At the DFT (r2SCAN) level, Cu6TaNbSe8 (F-43m) shows an electron band mass of 1.20 m0.

According to r2SCAN+rVV10, IrNa2KBr6 (No. 146) has a calculated minimum direct band gap of 2.27 eV and a calculated fundamental gap including spin–orbit effects of 2.08 eV.

According to r2SCAN+rVV10, RbKGeI4 (I4mm) has a mean Rb Bader volume of 31.6 Å3, a mean K Bader volume of 25.5 Å3, a mean Ge Bader volume of 18.1 Å3 and a mean I Bader volume of 53.4 Å3.

According to DFT (r2SCAN), In2Mg6N (No. 225) has an ε2^inter(3 eV) of 12 and an ε2^inter(5 eV) of 2.8.

According to r2SCAN+U, CoMn2V3(PO4)6 (P1) has an electron effective mass me* at 17° from c of 4.5 m0 and an effective electron mass at 17° to the [1−10] direction of 6.0 m0.

According to DFT (r2SCAN), CaPdC2O6 (No. 148) has a net spin moment of 0.00 Bohr magnetons per atom.

According to DFT (r2SCAN), LiSi2B (No. 137) has an electron band mass of 0.53 m0.

At the DFT (r2SCAN) level, Zn6RhMg2 (No. 164) shows an E_f of -0.19 eV/atom.

According to r2SCAN+U, Cu3LaBa2O6 (No. 123) has a 5p-projected electron count per Ba site in the occupied bands of 5.9, a mean energy of the filled barium 5p states measured from the valence band edge of -11.40 eV, a 5d-projected electron count per La site in the occupied bands of 1.2, a mean energy of the filled lanthanum 5d states measured from the valence band edge of -3.31 eV, a 4f-projected electron count per La site in the occupied bands of 0.3 and a mean energy of the filled lanthanum 4f states measured from the valence band edge of -2.08 eV.

According to r2SCAN+U, MnNiTeO6 (No. 102) has an elastic shear modulus of 106 GPa, a Young's modulus of 272 GPa, a Poisson coefficient of 0.28, a mass density of 6.05 g/cm^3, a bulk modulus of 205 GPa and a universal anisotropy index (5G_V/GR + KV/KR − 6) of 1.4.

At the hybrid DFT (HSE06) level, NiBa2F6 (No. 164) shows a maximum magnitude of the atomic-sphere moment μ(Ni) of 1.75 μ_B. In the lab, NiBa2F6 (tetragonal, I4/mmm) shows an ordered moment of 1.9 μB (for Ni, 4.2 K).

At the r2SCAN+rVV10 level, Na8OI3Br3 (No. 166) shows an electron band mass of 0.39 m0.

According to DFT (r2SCAN), NbTaB2 (No. 38) has a volume per atom of 11.3 Å^3/atom.

According to DFT (r2SCAN), Y2BaF8 (No. 123) has a Pugh ratio (K/G) of 1.88, a longitudinal sound velocity of 5.29 km/s, a S-wave velocity VS of 2.95 km/s, an average elastic wave velocity vm of 3.29 km/s, a Debye temperature θD of 383 K and a minimum lattice thermal conductivity of 0.95 W m-1 K-1. Experiment gives Y2BaF8 (C2/m) a Debye temperature of 389 K (calorimetric, from specific heat at 1.5-25 K).

At the DFT (r2SCAN) level, VNi4Pt (P21/m) shows an on-site magnetic moment m_V of -0.11 μ_B and an on-site magnetic moment m_Pt of 0.09 μ_B.

According to DFT (r2SCAN), In2Pt5Pd5 (No. 12) has a mean Pd Bader volume of 15.1 Å3, a mean Pt Bader volume of 17.2 Å3 and a mean In Bader volume of 13.5 Å3.

According to r2SCAN+rVV10 shifted to the HSE06 gap, PtRb2Br4 (No. 139) has a RI at 589 nm (polarization ⊥ c) of 1.91 and a refractive index along the c axis at 589 nm of 1.68.

According to hybrid DFT (HSE06), RhRb4TeCl12 (No. 123) has a calculated VBM–CBM gap of 0.00 eV.

According to DFT (r2SCAN), SrFe2OS2 (Pmmn) has a m*_DOS (electrons) of 7.4 m0, a 300 K effective density of conduction-band states NC of 5.1e+20 cm^-3, a CB1–CB2 separation within the CBM spin channel of 0.00 eV, a mh of 7.0 m0, a density of states effective mass of holes of 11 m0 and a valence band effective density of states Nv at room temperature of 8.7e+20 cm^-3.

According to r2SCAN+rVV10, ScU3Sb5 (No. 193) has an electronic density of states at the Fermi level N(EF) of 0.59 per eV per atom.

At the DFT (r2SCAN) level, PtEuGe3 (No. 107) shows a nearest-neighbour bond length d(Pt–Ge) of 2.45 angstrom and a nearest-neighbour bond length d(Eu–Ge) of 3.29 angstrom.

At the DFT (r2SCAN) level, La2Cu3Ga4Ge (P-4m2) shows an ε2^inter(3 eV) of 13 and an ε2^inter(5 eV) of 8.8.

According to DFT (r2SCAN), Ba2YBiO6 (C2/m) has a ΔE(VB1–VB2) of 0.04 eV.

At the DFT (r2SCAN) level, SnRh2Sr2 (No. 43) shows an optical reflectivity R at 450 nm of 47 %, an optical reflectivity R at 550 nm of 49 %, an optical reflectivity R at 633 nm of 51 % and an optical reflectivity R at 650 nm of 51 %.

According to r2SCAN+U, SrCr2O4 (Pmmn) has a Pugh ratio (K/G) of 2.13, a longitudinal sound velocity of 6.73 km/s, a S-wave velocity VS of 3.61 km/s, an average elastic wave velocity vm of 4.03 km/s, a Debye temperature θD of 517 K and a minimum lattice thermal conductivity of 1.4 W m-1 K-1.

At the DFT (r2SCAN) level, ZnGa8Al6 (P-3) shows a volume per atom of 18.0 Å^3/atom.

According to r2SCAN+rVV10, C10H8N2O4 (No. 4) has a 2p-projected electron count per N site in the occupied bands of 2.7 and a mean energy of the filled nitrogen 2p states measured from the valence band edge of -6.44 eV.

According to r2SCAN+rVV10, La8SiSb5 (No. 82) has an elastic stiffness C16 of 1.1 GPa.

According to DFT (r2SCAN), GaZn3Au4Sr2 (No. 115) has a nearest-neighbour bond length d(Au–Zn) of 2.56 angstrom, a nearest-neighbour bond length d(Au–Ga) of 2.62 angstrom and a nearest-neighbour bond length d(Sr–Au) of 3.39 angstrom.

At the r2SCAN+U level, MnGa2MoO8 (Cmmm) shows an elastic stiffness C11 of 578 GPa, an elastic stiffness C12 of 29.2 GPa, an elastic stiffness C13 of 132 GPa, an elastic stiffness C22 of 271 GPa, an elastic stiffness C23 of 140 GPa and an elastic stiffness C33 of 485 GPa.

According to r2SCAN+rVV10 shifted to the HSE06 gap, C6H28As4N2O20Zn4 (No. 2) has a refractive index n (λ → ∞) of 1.65, a high-frequency relative permittivity of 2.73, a refractive index at 589 nm of 1.67, a Δn(λ → ∞) of 0.037, an optical birefringence at 589 nm of 0.038 and an Abbe's number of 59.

According to DFT (r2SCAN), Zn5AgCu4 (No. 123) has an elastic shear modulus of 37.3 GPa, a Young's modulus of 102 GPa, a Poisson coefficient of 0.37, a mass density of 8.76 g/cm^3, a bulk modulus of 128 GPa and a universal anisotropy index (5G_V/GR + KV/KR − 6) of 9.5.